{"formula": "Cd3Te2Se", "sg": "Cmc21, No. 36", "xc": "B1WC", "remark": "doubtful: it includes the strain energy of another functional's geometry", "ΔH_mix relative to CdSe (P63mc) and CdTe (P63mc) [meV atom⁻¹]": 5.312}